- Co2CuO2S2 in Imma, +0.5% [001] uniaxial strain: PBEsol unit-cell parameter a 5.855 Å, cell parameter along the b axis 6.490 Å, lattice constant c 8.492 Å, mass density 5.713 g/cm^3, mean distance to the closest neighbouring atom 2.020 Å, shortest center-to-vertex distance in the Cu coordination polyhedron 2.071 Å